HSE06 run on CuHg2InSe4 (space group #121) finished: mean electron effective mass = 0.03 electron masses
r²SCAN+D4 run on KAgZn3O4 (space group #8) finished: mean electron effective mass = 0.26 electron masses
HISS run on ZnCdAl2Ga2O8 (space group #12) finished: mean electron effective mass = 0.33 electron masses
r²SCAN+D3(BJ) run on TiZrPtS6 (space group P3m1) finished: mean electron effective mass = 0.92 electron masses
TASK run on In4AlAs5 (space group #119) finished: mean electron effective mass = 0.07 electron masses
rSCAN run on NaAlS2 (space group #5) finished: mean electron effective mass = 0.43 electron masses
rVV10 run on YZnNS (space group #166) finished: mean electron effective mass = 0.17 electron masses
r2SCAN run on Ca2MgAl2Se6 (space group P1) finished: mean electron effective mass = 0.36 electron masses
HISS run on Ba4Pd3PtTe4 (space group #5) (remark: doubtful) finished: mean electron effective mass = 0.19 electron masses
r2SCAN run on KNaCa2Br6 (space group #146) finished: mean electron effective mass = 0.36 electron masses
PBEsol run on KLi2F3 (space group I4/mmm) finished: mean electron effective mass = 0.62 electron masses
LAK run on Cd2HgSeTe2 (space group Cm) finished: mean electron effective mass = 0.06 electron masses
r²SCAN+D3(BJ)-ATM run on Mg3Zn2S3Se2 (space group #160) finished: mean electron effective mass = 0.19 electron masses
LDA run on InGa6P7 (space group #44) finished: mean electron effective mass = 0.09 electron masses
r2SCAN run on Cs3KI4 (space group Cmmm) finished: mean electron effective mass = 0.36 electron masses
LDA run on Cs2K2OAt2 (space group #139) finished: mean electron effective mass = 0.27 electron masses